r2SCAN run on monoclinic ordered SrIn₀.₅Al₁.₅ (Cm) finished: theoretical density = 3.91 g/cm3, decomposition energy (negative if stable) = 9 meV/atom, cohesion energy = 3.17 eV/atom, Fermi-level density of states = 0.20 per eV per atom
r2SCANh run on monoclinic Zn₁₂W₁₁SeO₄₈ (C2) finished: V/N = 11 Å³ per atom
optB86b-vdW run on rhombohedral Sr₂PtGa (R3m) finished: theoretical density = 5.57 g/cm3, decomposition energy (negative if stable) = 40 meV/atom, Fermi-level density of states = 0.88 per eV per atom
HSE06 run on Pb3GeO5 (P21) finished: ΔHf = -1.3 eV/atom
r2SCAN, against HSE06's band edges run on BaLa2O4 (Fd-3m), Ca on La's site finished: acceptor ionisation energy (EA − EV) = 0.82 eV, trap depth of the deepest defect level, relative to the nearest band edge = 0.82 eV
r2SCAN run on rhombohedral Sr₇CdAl₁₂O₂₄Se₂ (R3m), (0001) facet (remark: may be polar) finished: specific surface energy = 1.3 J/m^2
HSE06 run on CuIn3Sb2Te2 (P-4m2) finished: calculated smallest direct band-gap energy Eg,dir = 0.54 eV
r2SCAN run on triclinic ordered GeSe₀.₂₅S₀.₇₅ (P1̄) finished: ΔHf = -0.2 eV/atom
r2SCAN+rVV10 run on rhombohedral NaYbS₂ (R3̄m) finished: compression modulus = 51 GPa
r2SCAN run on orthorhombic La₄RhAu₃ (Pmm2) finished: ΔHf = -0.9 eV/atom
r2SCAN run on orthorhombic RbPtSi (Cmce) finished: modulus of rigidity = 19 GPa, E-modulus = 50 GPa
r2SCAN+U run on trigonal Al₂CrF₉ (P3̄m1) finished: degree of elongation of the equilibrium particle shape = 1.22, flatness of the Wulff polyhedron = 1, area fraction of the dominant facet family in the Wulff shape = 43 %, weighted surface energy of the Wulff shape = 0.89 J/m^2, formation energy E_f of 5 nm NPs = -3.492 eV/atom, ECS sphericity = 0.92
r2SCAN run on Li2Ag6Al (P42/mnm) finished: ΔHf = -0.1 eV/atom
r2SCAN run on NiAs-type titanium monoantimonide (remark: the magnetic order is undecided) finished: largest atom-resolved magnetic moment = 0.31 Bohr magnetons, saturation magnetisation μ_0M_s = 0.00 T, magnitude of the spin polarisation of the Fermi-level density of states = 0.00 %, lowest energy among non-FM spin configurations, referenced to FM = -2 meV per magnetic atom
r2SCAN+rVV10 run on rhombohedral LiSbTe₂ (R3̄m), (0001) facet (remark: may be polar) finished: specific surface energy = 0.6 J/m^2
an optimally tuned hybrid (PBE-based) run on orthorhombic ZnAl₄S₇ (Pmn2₁) finished: short-range HFX fraction αSR (tuned) = 40.1 %, ⟨r²⟩ − ⟨r⟩² of the Wannier function used for tuning = 1.93 Å²
HSE06 run on orthorhombic CaYO(BO₃) (Pnma) finished: calculated energy band gap = 6.1 eV
r2SCAN run on cubic Zr₃AlC₄ (Pm3̄m) finished: compression modulus = 213 GPa
PBEsol run on tetragonal La₃Ni₂Si₂N₃ (I4/mmm) finished: modulus of rigidity = 71 GPa, E-modulus = 183 GPa
PBEsol run on hexagonal CaGa₂ (P6₃/mmc) finished: modulus of rigidity = 48 GPa, E-modulus = 112 GPa
r2SCAN run on Ba2MnO4 (Pnma) finished: weighted surface energy of the Wulff shape = 0.65 J/m^2, area fraction of the dominant facet family in the Wulff shape = 22 %, flatness of the Wulff polyhedron = 1.137, degree of elongation of the equilibrium particle shape = 1.09, ECS sphericity = 0.93, formation energy E_f of 5 nm NPs = -2.521 eV/atom
r2SCAN run on β-hafnium molybdate (C2/c) finished: r2SCAN-calculated ε_inf = 4.47
r2SCAN run on BaGeN2 (Cmce) finished: magnetic moment per atom = 0.0 Bohr magnetons per atom
r2SCAN run on Fe7Al12 (P-1), (10-1) surface, slab: large finished: adsorption energy E_ads of O at the r2SCAN level = -1.598 eV
r2SCAN run on cubic Ba₂InNbO₆ (barium indium niobate) (Fm3̄m), element: O finished: surface V_O formation energy = 3.00 eV
r2SCAN+U run on GeMoO2 (P2/c) finished: ΔHf = -1.4 eV/atom
r2SCAN run on Zr2Ni2Ag (P4/mbm), (101) surface, no spin finished: specific surface energy = 2.0 J/m^2
r2SCAN+rVV10 run on monoclinic FeNbTe₃ (P2₁/m) finished: compression modulus = 28 GPa
r2SCAN run on beta-Mn-type Mo₃Al₂C, (110) facet finished: work function φ = 4.3 eV
r2SCAN run on orthorhombic MnFe₄ (Fmmm) finished: V/N = 12 Å³ per atom
r2SCAN run on orthorhombic La₄AsTe₃ (Cmmm), (201) facet finished: specific surface energy = 0.5 J/m^2
r2SCAN run on BaPbCl2F2 (P4mm), (111) surface finished: specific surface energy = 0.4 J/m^2